Simulation summary

According to r²SCAN+rVV10, a neutral niobium antisite on the manganese site in Mn$_4$NbZr in F$\bar{4}$3m, #216 (24-atom cell, from the pure elements) has an E$_f$ of 0.43 eV.

At the DFT (r2SCAN) level, a neutral magnesium antisite on the aluminum site (site 2 of 3) in Al$_9$Mg$_5$ in R$\bar{3}$m, #166 (56-atom cell, Mg-rich) shows an E$_f$ of 0.02 eV.

At the OFR2 level, a neutral copper antisite on the zinc site in Cu$_2$Hf$_3$Zn$_3$ in P$\bar{6}$2m, #189 (24-atom cell, from the pure elements) (remark: doubtful: it includes the strain energy of another functional's geometry) shows an E$_f$ of 0.27 eV.

At the SevenNet-0 (machine-learned potential) level, a neutral zirconium antisite on the copper site in CuNi$_4$Zr in F$\bar{4}$3m, #216 (24-atom cell, from the pure elements) shows an E$_f$ of -0.67 eV.

According to MACE-MPA-0 (machine-learned potential), a neutral Sn vacancy (site 4 of 7) in Sn7Ge9 in Cm (48-atom cell, Sn-rich) has an E$_f$ of 1.31 eV.

According to DFT-PBEsol, a neutral tin antisite on the silicon site (next to 1 Ge and 3 Sn) in Ge$_5$Si$_4$Sn$_3$ in Cm, #8 (36-atom cell, from the pure elements) has an E$_f$ of 0.29 eV.

At the DFT-PBEsol level, a neutral Al-on-Ag antisite (next to 5 Ag and 7 Al) in Ag3Al5 in P2/m (32-atom cell, Ag-rich) shows an E$_f$ of 0.44 eV.

According to optB88-vdW, a neutral vacancy on the selenium sublattice (site 8 of 8) in Mo$_2$Se$_8$TaW in Cm, #8 (24-atom cell, from the pure elements) (remark: doubtful: it includes the strain energy of another functional's geometry) has an E$_f$ of 2.53 eV.

According to PET-MAD-S 1.6+D3(BJ) (machine-learned potential), a neutral vacancy on the sulfur sublattice in BiCsSTe in R3m, #160 (28-atom cell, from the pure elements) has an E$_f$ of 2.90 eV.

According to DFT (r2SCAN), a neutral Co vacancy (9-fold site) in Hf2Co12Si7 in P-6 (42-atom cell, from the pure elements) (remark: doubtful: the cells may be in different spin or electronic states, so their differences needn't come from the stated change) has an E$_f$ of 1.42 eV.

According to DFT (r2SCAN), a neutral vacancy on the copper sublattice in AlCuF$_6$ in R$\bar{3}$, #148 (32-atom cell, from the pure elements) has an E$_f$ of 10.33 eV.

According to DFT (LDA), a neutral mercury antisite on the magnesium site in ordered Mg$_{0.25}$Hg$_{0.75}$Se$_{0.5}$Te$_{0.5}$ in Cmm2, #35 (32-atom cell, from the pure elements) has an E$_f$ of 1.69 eV.

At the DFT (r2SCAN) level, a neutral Mo vacancy (site 2 of 3) in V3Mo5N8 in P-3m1 (32-atom cell, from the pure elements) shows an E$_f$ of 1.05 eV.

According to DFT-PBEsol, neutral copper at an interstitial site in F$_6$GaTi in R$\bar{3}$, #148 (32-atom cell, from the pure elements) has an E$_f$ of 3.02 eV.

At the DFT-PBEsol level, a neutral Ti-on-Mo antisite in TiMoCN in P-3m1 (32-atom cell, from the pure elements) shows an E$_f$ of -0.86 eV.

According to hybrid DFT (HSE06), a neutral native oxygen interstitial in O$_7$P$_2$Si in P2$_1$/c, #14 (40-atom cell, from the pure elements) has an E$_f$ of 3.13 eV.

At the PET-OMat-S (machine-learned potential) level, a neutral cobalt antisite on the boron site in B$_4$CoFe$_7$ in Amm2, #38 (36-atom cell, from the pure elements) shows an E$_f$ of 2.13 eV.

According to DFT (r2SCAN), a neutral vacancy on the indium sublattice in In$_2$S$_4$Te in I4/m, #87 (28-atom cell, from the pure elements) has an E$_f$ of 4.00 eV.

According to r²SCAN+SOC, a neutral vacancy on the tantalum sublattice (site 3 of 3) in C$_5$Ta$_3$TiV in I4mm, #107 (50-atom cell, from the pure elements) has an E$_f$ of 4.16 eV.

At the DFT-PBEsol level, a neutral vacancy on the selenium sublattice (site 1 of 3) in a sheet of ordered ZrSe$_{1.5}$Te$_{0.5}$ (36-atom cell, from the pure elements) shows an E$_f$ of 2.69 eV.

According to DFT-PBEsol, a neutral vacancy on the antimony sublattice (next to 1 Al, 1 Ga and 2 In) in Al$_2$GaIn$_3$Sb$_6$ in P2, #3 (24-atom cell, from the pure elements) has an E$_f$ of 2.36 eV.

At the hybrid DFT (HSE06) level, a neutral As vacancy in Nb4NiAs in P4/mcc (24-atom cell, from the pure elements) (remark: doubtful: it includes the strain energy of another functional's geometry) shows an E$_f$ of 2.55 eV.

According to r²SCAN+rVV10, neutral lithium at an interstitial site in NbSe$_5$Te$_3$W$_3$ in P3m1, #156 (36-atom cell, from the pure elements) has an E$_f$ of -0.85 eV.

According to WC, a neutral native cadmium interstitial in Cd$_6$S$_5$Se in Pmmm, #47 (24-atom cell, from the pure elements) (remark: doubtful: it includes the strain energy of another functional's geometry) has an E$_f$ of 1.49 eV.